Computed values

crystal & space group & system & theory & remark & result \\
\hline
ZnVF$_{5}$ (zinc vanadium fluoride) & C2/c & neutral Zn self-interstitial ($\mathrm{Zn_{i}}$), periodic cell with 28 atoms & vdW-DF2 & - & total spin magnetic moment of the cell 10 μ_B; maximum local spin moment 2.347 μ_B \\
Sc$_{2}$ZrGaN (scandium zirconium gallium nitride) & P4/mmm & neutral Zr vacancy (VZr), 30-atom supercell, referenced to the pure elements & HSE06 & doubtful: it includes the strain energy of another functional's geometry & formation energy 1.45 eV \\